## UCdO₄ in R3̄m, Ag_Cd, site fraction 1/4
DFT (r2SCAN) results
total magnetic moment per cell: 1 Bohr magnetons
max. atomic spin moment ms: 0.427 Bohr magnetons

## MgCoB (101) in P4/nmm, t_film = 11.9 Å
DFT (PBEsol) results
calculated bandgap: 0.00 eV

## TaGeSb (100) in P4/nmm, t_film = 9.3 Å
DFT (LDA) results
workfunction: 4.66 eV

## CdAt₂ in Fdd2
hybrid DFT (HSE06) results
electron band mass: 0.24 m0

## Rb₂ReI₆ (111) in Fm3̄m, t_film = 19.4 Å
TASK results
remark: not the ground state
E_vac − E_VBM: 5.85 eV

## Cr8Rh in I4/mmm
PET-OMat-S (machine-learned potential) results
compression modulus: 209 GPa

## HfNi₃Ge₂ (101̄0) in P6₃/mmc, t_film = 3.5 Å
r2SCAN+rVV10 results
workfunction: 4.60 eV

## Ni₂AuSe₃ in P3̄m1, Ag_Au, site fraction 1/6
v2-sregTM results
density of states N(E) averaged over approximately EF ± 0.4 eV: 0.350 states/eV per atom

## VMoS₂TeSe in Pm
HSE06+D3(BJ) results
max. atomic spin moment ms: 1.304 Bohr magnetons

## AuAg₁₄Zn in Amm2, neutral V_Ag (site 3 of 7), supercell size: 32 atoms
SOGGA results
density of states N(E) averaged over approximately EF ± 0.4 eV: 0.251 states/eV per atom

## WNi6Ga in P4/mmm, In substituting for Ga, 1 in 4
MS1 results
density of states N(E) averaged over approximately EF ± 0.4 eV: 0.748 states/eV per atom

## Ba₂PtAl₂ (112̄0) in R3̄m, t_film = 6.4 Å
hybrid DFT (HSE06) results
calculated bandgap: 0.00 eV

## half-Heusler HfRhAs, neutral Rhᵢ, supercell size: 24 atoms
PBEsol+DMFT results
maximum long-time d-shell magnetic moment in the paramagnetic phase: 0.327 Bohr magnetons
max. d-shell μ_inst: 1.121 Bohr magnetons

## Nb4MnFe5Al2 in Amm2
DFT (r2SCAN) results
ΔHf: -0.19 eV atom⁻¹

## Mg₂Hg₂PbGe₃As₈ in C2
PET-OMat-S (machine-learned potential) results
compression modulus: 47 GPa

## SrAuAg (110) in Pnma, t_film = 7.9 Å
HISS results
density of states N(E) averaged over approximately EF ± 0.2 eV: 0.378 states/eV per atom